Computed values

| Formula | Space group | Case | Functional | Remark | Result |
|---|---|---|---|---|---|
| ordered Cd₀.₈Hg₀.₂S₀.₆Te₀.₄ | Cm, monoclinic | neutral Cd monovacancy (next to 3 S and 1 Te), 30-atom host supercell | DFT-r2SCAN | doubtful: the moment doesn't fit the electron count, so bands are partly filled on this k-mesh | net magnetic moment of the simulation cell (spin only) 0.835 Bohr magnetons; highest spin magnetic moment among all atomic sites 0.109 Bohr magnetons |
| IrRh₅Al₆ | C2/m, monoclinic | Ga incorporated on the Al sublattice (next to 2 Ir and 6 Rh), site fraction 1/18 | DFT-HSE06 | - | DOS within ~0.4 eV of E_F 0.218 states/eV per atom |
| Ba₃YNb₂O₉ | P-3m1, trigonal | neutral Y interstitial, 30-atom host supercell | DFT-HSE06 | doubtful: the run may have ended in a false, metastable or unconverged electronic or spin state | DOS within ~0.4 eV of E_F 0.208 states/eV per atom |
| fcc iridium(311) slab | - | 6.9 Å slab | v2-sregTM | - | DOS within ~0.2 eV of E_F 1.284 states/eV per atom |
| Ni2InTe | Pbcm | neutral Te-on-In antisite, 32-atom cell | r2SCAN+rVV10 | - | DOS within ~0.4 eV of E_F 0.538 states/eV per atom |
| ordered Mg₀.₂₅Cd₀.₂₅Zn₀.₅O | I-4, tetragonal | P incorporated on the O sublattice, site fraction 1/16 | DFT (LDA) | doubtful | net magnetic moment of the simulation cell (spin only) 0.333 Bohr magnetons; highest spin magnetic moment among all atomic sites 0.182 Bohr magnetons |
| Mg₂AgInSe₄ | Cm, monoclinic | - | DFT-HSE06 | - | electron effective mass m* 0.16 m₀ |
| La₅PdCu₂ | Fmmm, orthorhombic | Au incorporated on the Pd sublattice, site fraction 1/4 | DFT-PBEsol | - | DOS within ~0.4 eV of E_F 1.264 states/eV per atom |
| Zn2VO4 | C2/m | (100) surface, 10.2 Å film | PBEsol+DMFT | - | largest paramagnetic-state d-shell local moment at long times 1.005 Bohr magnetons; instantaneous d-shell moment (maximum over sites) 1.540 Bohr magnetons |
| HfRhAl | Pnma, orthorhombic | In incorporated on the Al sublattice, site fraction 1/8 | DFT-r2SCAN | - | a-axis lattice constant 6.335 Å; b-axis lattice constant 4.305 Å; unit-cell parameter c 7.523 Å; doped-site bond distance d_avg, averaged over the 4 nearest neighbours 2.681 Å; relative change in volume per atom 1.552 % |
| Ti₂Pt₃Cu₃ | R32, rhombohedral | Zn incorporated on the Pt sublattice, site fraction 1/12 | PET-OMAD-S (machine-learned potential) | - | substitution energy 0.94 eV |
| Ti₃Rh₂Pd | P4/mmm, tetragonal | - | DFT-HSE06 | - | DOS within ~0.2 eV of E_F 0.976 states/eV per atom |
| WSnS₂Se₂ | Cm, monoclinic | 2D sheet, 1L | r2SCAN-L | - | DOS within ~0.2 eV of E_F 0.316 states/eV per atom |
| ordered Hf₀.₄Zr₀.₂Ti₀.₄S₂ | C2/m, monoclinic | - | r2SCAN+D3(BJ) | - | hole effective mass (harmonic mean over directions) 0.652 m₀ |
| TaRu₃B | Pm-3m, cubic | - | rMS-RPBEl | - | DOS within ~0.4 eV of E_F 0.287 states/eV per atom |
| Al₃B₅N₅P₃ | Cm, monoclinic | 2D sheet, 2-layer slab | HSEsol | - | electron effective mass m* 0.60 m₀ |
| Sr7Au3 | P63mc | neutral Sr vacancy (site 2 of 3), 40-atom cell | HSEsol | - | DOS within ~0.4 eV of E_F 0.630 states/eV per atom |
| KNa₂PO₃S | Cm, monoclinic | - | DFT-r2SCAN | - | a-axis lattice constant 7.672 Å; b-axis lattice constant 7.903 Å; unit-cell parameter c 5.482 Å |
| ordered InSe₀.₅S₀.₅ | P3m1, trigonal | As incorporated on the Se sublattice (site 2 of 3), site fraction 1/9 | B1WC | - | net magnetic moment of the simulation cell (spin only) 1 Bohr magnetons; highest spin magnetic moment among all atomic sites 0.231 Bohr magnetons |
| BaCoP₂O₇ | P-1, triclinic | Sb incorporated on the P sublattice (site 2 of 2), site fraction 1/8 | DFT-r2SCAN | - | net magnetic moment of the simulation cell (spin only) 12 Bohr magnetons; highest spin magnetic moment among all atomic sites 2.629 Bohr magnetons |
| Ti₂V₂C₃N | R-3m, rhombohedral | neutral vanadium monovacancy, 32-atom simulation cell, with respect to the elemental phases | DFT-r2SCAN | - | E_form 5.37 eV |
| VNi | Pnma, orthorhombic | Ta incorporated on the vanadium sublattice (10-fold site), site fraction 1/16 | r2SCAN+SOC | - | DOS within ~0.4 eV of E_F 0.953 states/eV per atom |
| Fe₅Co₆Al | Immm, orthorhombic | - | DFT-HSE06 | - | total magnetic moment per atom 2.08 μB/atom |
| Pb2ZrTiO6 | R3m | - | DFT-r2SCAN | - | a-axis lattice constant 5.735 Å; unit-cell parameter c 14.24 Å |